{"compound": "ZnO", "space_group": "P6_3mc", "system": "V_Zn at the perfect basal screw dislocation, Burgers vector 1/3⟨11-20⟩, line along ⟨11-20⟩, core structure: shuffle set, in the middle of a six-membered ring, one defect per 12.9 Å of line", "method": "HSE06 on r2SCAN geometries", "remark": "not checked against measurements", "most stable charge state (at the core, Fermi level at mid-gap) [e]": -2, "most stable charge state (in the bulk, Fermi level at mid-gap) [e]": -2, "transition level above the bulk valence band (0/-1, at the core) [eV]": 0.77, "transition level above the bulk valence band (-1/-2, at the core) [eV]": 0.95, "transition level above the bulk valence band (0/-1, in the bulk) [eV]": 0.58, "transition level above the bulk valence band (-1/-2, in the bulk) [eV]": 0.91}
{"compound": "AlAs", "space_group": "F-43m", "system": "Zn_Al substitutional defect at a 30° Shockley partial with As core, Burgers vector 1/6⟨112⟩, line along ⟨110⟩, glide plane (111), core structure: glide set, with its core atoms paired along the line, one defect per 16.1 Å of line", "method": "HSE06 on r2SCAN geometries", "remark": "not checked against measurements", "most stable charge state (at the core, Fermi level at mid-gap) [e]": -1, "most stable charge state (in the bulk, Fermi level at mid-gap) [e]": -1, "transition level above the bulk valence band (0/-1, in the bulk) [eV]": 0.12}